formula & space group & method & remark & result \\
\hline
LiFeAsO$_{7}$C & P1, no. 1 & r2SCAN+U & - & E$_{form}$ -1.5 eV per atom \\
YbLaSe$_{3}$ & Cmcm, no. 63 & r2SCAN+rVV10 & - & single-crystal elastic constant C11 125 GPa; single-crystal elastic constant C12 39.6 GPa; single-crystal elastic constant C13 38.6 GPa; single-crystal elastic constant C22 76.0 GPa; single-crystal elastic constant C23 58.8 GPa; single-crystal elastic constant C33 108 GPa \\
CaSiP$_{2}$O$_{8}$ & C2/m, no. 12 & DFT-r2SCAN & - & V$_{zz}$ at the P nucleus -3.17 ×10²¹ V/m²; phosphorus electric field gradient (EFG) asymmetry parameter 0.06 \\
Cu$_{4}$Ho$_{3}$Si$_{4}$ & Immm, no. 71 & DFT-r2SCAN & metallic, and in good metals electrons carry most of the heat & Pugh's ductility index (B/G) 1.38; compressional wave velocity 5.42 km s⁻¹; shear wave velocity 3.29 km s⁻¹; Debye-averaged speed of sound 3.63 km s⁻¹; Debye temp. 426 K; lower limit of lattice thermal conductivity 1.0 W/mK \\
Ga$_{8}$As$_{7}$N & F-43m, no. 216 & DFT-r2SCAN & metallic, and in good metals electrons carry most of the heat & Pugh's ductility index (B/G) 1.64; compressional wave velocity 5.10 km s⁻¹; shear wave velocity 2.95 km s⁻¹; Debye-averaged speed of sound 3.28 km s⁻¹; Debye temp. 353 K; lower limit of lattice thermal conductivity 0.80 W/mK \\
AlCo$_{6}$Mn$_{5}$ & Cmmm, no. 65 & DFT-r2SCAN & - & magnetisation μ$_{0M}$ 1.70 T; Fermi-level spin polarization 94 % \\
AlFeTeO$_{6}$ & P-31c, no. 163 & r2SCAN+U shifted to the HSE06 gap & - & ordinary refractive index at 589 nm 2.10; real part of the refractive index for E ∥ c at 589 nm 2.09 \\
Ag$_{2}$Pd$_{8}$Sc & C2/m, no. 12 & DFT-r2SCAN & - & mean atoms-in-molecules (AIM) charge on Sc 1.67 e; mean atoms-in-molecules (AIM) charge on Pd -0.24 e; mean atoms-in-molecules (AIM) charge on Ag 0.12 e \\
VMoP2 & Pmc21 & DFT-r2SCAN & - & V$_{zz}$ at the V nucleus 2.46 ×10²¹ V/m²; vanadium electric field gradient (EFG) asymmetry parameter 0.56; unsigned quadrupole coupling constant (QCC) of V 3.09 MHz; highest pure quadrupole resonance frequency of vanadium 0.641 MHz; V$_{zz}$ at the Mo nucleus 6.78 ×10²¹ V/m²; molybdenum electric field gradient (EFG) asymmetry parameter 0.43 \\
Al$_{2}$ZnCu$_{4}$V & P4/mmm, no. 123 & DFT-r2SCAN & - & number of electrons in occupied 3p states per Al atom 3.0; occupied Al 3p band center relative to the Fermi level -3.84 eV \\
Hg$_{3}$AsS$_{4}$Br & P6$_{3}$mc, no. 186 & r2SCAN + spin-orbit coupling & - & valence-band spin splitting 37 meV; spin-splitting energy ΔE (CB) 0.00 meV \\
C$_{14}$H$_{12}$F$_{3}$NO$_{4}$ & P-1, no. 2 & r2SCAN+rVV10 & - & number of electrons in occupied 2p states per N atom 3.6; N 2p-band center vs. VBM (occupied states) -4.15 eV; number of electrons in occupied 2p states per F atom 5.2; F 2p-band center vs. VBM (occupied states) -6.49 eV \\